1. gas-phase oxidative addition RhCp(CO) + GeH4 → RhH(GeH3)Cp(CO): ωB97X-D3(BJ) q(Rh) (Hirshfeld, product) 0.24 e
2. gas-phase oxidative addition Rh(C2H4)2(acac) + GeH4 → RhH(C2H4)2(GeH3)(acac), acac = pentane-2,4-dionate, acac: acetylacetonate: ωB97X-D3(BJ) (remark: a species has a lower, rearranged form) q(Rh) (Hirshfeld, product) 0.34 e